DFT results

formula & case & functional & remark & result \\
\hline
amorphous SiO₂ film with Mo(110) top and bottom electrodes and 1.8 × 10¹⁴ cm⁻² of extra oxygen & model's only Mo atom bonded to eight Mo and two O in the electrode in a stack & PBEsol on r2SCAN geometries & atoms' shifts narrowly missed their lab check; one small model of the interface; the stack has a lower, rebuilt form & Mo 3d binding-energy shift in the initial-state approximation with respect to the mean peak position in the electrode interior 0.27 eV \\
the gas-phase reaction HfCl4 + Si(OOH)(OSiH3)3 → Hf(OOSi(OSiH3)3)Cl3 + HCl & second reactant: a molecular model of a hydroperoxide; surface modeled: silica & PBE0-D3(BJ)//ωB97X-D3(BJ) & not checked against measurements; the new group bends back onto the metal, which a surface may not allow & enthalpy change of the reaction at 298 K -25.7 kJ mol⁻¹ \\
interstitial C at the coincidence interface of NiAl(110) with Si-terminated 3C-SiC(111) & areal solute density 1/1.16 nm⁻², commensurate 10:14 surface cells, θ = 10.9°, ε(SiC) = 1.4%, -0.6% & RPBE & the same calculation in r2SCAN missed its lab check; an idealized interface, with no sites tried inside the SiC; includes a transfer of charge that parted faces wouldn't have & Rice-Wang strengthening energy per solute atom (positive = strengthening, negative = embrittling), solute remaining on the SiC surface -0.47 eV \\
SiMe3(NHSiMe3) adsorbed on hydroxylated anatase TiO2(001), with 4.7 terminal OH per nm² & non-dissociative adsorption, θ = 0.78 nm⁻² & ωB97M-V//r2SCAN+rVV10 & not checked against measurements; the real surface's reconstruction is left out & electronic adsorption energy ΔE_ads, exothermic negative -0.95 eV \\